DFT results

bixbyite In2O3 (space group Ia-3), C on O's site next to Sn on In's site, charge 0, spin 1/2, on the In site with 6 O at a mean 2.18 Å, about C1 symmetry, nucleus: C with 1 Sn at 2.12 Å and 3 In at 2.15 to 2.40 Å, part of the defect and with the most spin
functional: r2SCAN on HSE06 geometries
net unpaired spin inside the atomic Voronoi polyhedron: 0.705 electrons

HfO₂ (monoclinic, (001) orientation) between TiN(111) electrode layers, Ti atom (bonded to 3 N at 2.00 to 2.14 Å and 3 O at 2.03 to 2.17 Å; bonded to the added O; in the electrode's outer plane) at interstitial O (0.9 Å outside the electrode's outer plane) in a stack
functional: r2SCAN ΔSCF
remark: atoms' shifts narrowly missed their lab check; one small model of the interface
Ti 2p core-level shift (CLS) referenced to the same atom in the defect-free cell: 0.32 eV

(0001)-oriented α-Al₂O₃ with its surface hydroxylated to 15.3 bridging OH per nm², Al atom (bonded to 3 C, and to O of the surface) of intact adsorbed Al(iBu)3, adsorbed at an areal density of 0.73/nm²
functional: r2SCAN ΔSCF on r2SCAN+rVV10 geometries
remark: not checked against measurements
core-level Al 2p3/2 binding-energy shift (relative to Al bonded to 3 C in gaseous Al(iBu)3): -2.00 eV
initial-state part of the Al 2p3/2 shift (relative to Al bonded to 3 C in gaseous Al(iBu)3): -1.08 eV
final-state (screening) part of the Al 2p3/2 shift (relative to Al bonded to 3 C in gaseous Al(iBu)3): -0.92 eV

amorphous 1:3:2 indium-gallium-zinc oxide, Ga atom (bonded to 4 O; 2.40 Å from the defect) at interstitial H (charge +1; as a hydroxyl; nearest metals Ga at 2.3 Å, Ga at 2.4 Å, Zn at 2.5 Å, Zn at 2.9 Å and Ga at 3.1 Å)
functional: LAK on r2SCAN geometries
remark: such values missed their lab check; a learned potential made the glass; includes a lasting rearrangement of the glass
gallium-71 quadrupolar coupling C_Q: -12.4 MHz